DFT results

Formula, Symmetry, Functional, Result
scheelite-type potassium tetraoxotechnetate(VII), -, r²SCAN+rVV10, bulk elastic modulus 30 GPa
orthorhombic AuLiS, "Fddd, no. 70", HSE06+D3, calculated electronic band gap 1.8 eV
hexagonal Zn2BaP2, "P63/mmc, no. 194", r2SCAN, calculated electronic band gap 0.4 eV
tetragonal Co2GdB2, "I4/mmm, no. 139", r2SCAN, average volume per atom 12 Å3/atom